crystal, space group, case, method, remark, result
Sr3Au2Sn2, No. 12, "neutral Sn vacancy (V(Sn)), 28-atom cell, from the pure elements", rev-vdW-DF2, doubtful: it includes the strain energy of another functional's geometry, defect formation energy 1.4 eV
KBr3, No. 166, "Se atom occupying a Br lattice site (Se(Br)) (2-fold site), 1 in 24", HSE06 hybrid DFT, "doubtful: the run may have ended in a false, metastable or unconverged electronic or spin state", theoretical width of the largest electronic gap close to EF 1.538 eV; theoretical HOMO-LUMO gap 0.000 eV
double perovskite La2FeCoO6, No. 148, -, PBEsol+U, -, maximum local spin moment 4.444 Bohr magnetons
CaPtSiGe2, No. 107, "(100) surface, 17.4 Å film", PET-MAD-S 1.6 (machine-learned potential), -, surface energy 0.9 J m⁻²